Calculated properties

zinc blende AlN with Yb on 16.7% of the cation sites, stress-free, one quasi-random Al40Yb8N48 cell; DFT-LDA (remark: not checked against measurements); ΔE vs. wurtzite (B4) 75.0 meV per formula unit
layered hexagonal (held flat) GaN with Zn on 16.7% of the cation sites and Ta on 8.33% of the cation sites, stress-free, one quasi-random Ga36Zn8Ta4N48 cell; HSE06 on r2SCAN+rVV10 geometries (remark: not checked against measurements); ΔE vs. wurtzite (B4) 375.0 meV per formula unit
zinc blende ZnO with Mg on 50% of the cation sites, stress-free, one quasi-random Zn24Mg24O48 cell; DFT-LDA (remark: not checked against measurements); ΔE vs. wurtzite (B4) 23.2 meV per formula unit